Simulation summary

r2SCAN+rVV10 predicts that wz-ZnO:Mg (50 at.% of cations) with Mg in unbroken [0001] columns (Zn24Mg24O48 cell relaxed to zero stress, spatially uniform P reversal passing through the layered hexagonal configuration) has a volume per cation site (at the transition state) of 22.71 Å³, a c/a ratio (at the transition state) of 1.362 and a calculated band gap (at the transition state) of 2.48 eV.
transition-state theory on optB88-vdW//r2SCAN+rVV10 gives the reaction Ru(EtCp)2 → C14H17Ru* + H* (by C-H scission; Ru(EtCp)2 = bis(ethylcyclopentadienyl)ruthenium) at a full inhibitor layer of butanal (bound by butanal → C4H7O* + ½ H2; 5.9 per nm²), less one molecule per cell, on Mo(110) (clean surface) (A = 1.54 nm², P = 10 Pa) (remark: not checked against measurements; with estimated vibrations) a Arrhenius activation energy of the reaction from the adsorbed state (250 °C) of 1.73 eV, a log10 of the rate constant of the reaction from the adsorbed state in s⁻¹ (250 °C) of -3.8, a log10 of the reverse rate constant in s⁻¹ (250 °C) of 6.2 and a log10 of the reaction probability per collision (250 °C) of -14.4.
r2SCAN ΔSCF on r2SCAN+rVV10 geometries gives a C atom (in C4H10Al; bonded to 2 H, C and Al; one of 2 alike) of reacted AlEt3 (split into C4H10Al (on Ge) and C2H5 (on Si)) on bare Si0.5Ge0.5(100), with buckled dimers (p(2×2)) (coverage 0.82 per nm²) (remark: not checked against measurements; one random arrangement of the alloy; other products may be lower) a core-level C 1s binding-energy shift (relative to C bonded to 2 H, C and Al in gaseous AlEt3) of -0.83 eV, an initial-state part of the C 1s shift (relative to C bonded to 2 H, C and Al in gaseous AlEt3) of 0.89 eV and a final-state (screening) part of the C 1s shift (relative to C bonded to 2 H, C and Al in gaseous AlEt3) of -1.72 eV.
HSE06 on r2SCAN geometries predicts that a Zn atom (bonded to 4 O; 3.69 Å from the defect) at interstitial H (charge -1; as H on metal; nearest metals In at 1.7 Å, Zn at 2.3 Å, Ga at 3.0 Å, In at 3.4 Å and In at 3.4 Å) in a-InGaZnO (In:Ga:Zn = 2:1:1) (remark: such values missed their lab check; a learned potential made the glass; usually not the lowest form at this charge) has a quadrupole coupling C_Q of ⁶⁷Zn of -25.3 MHz.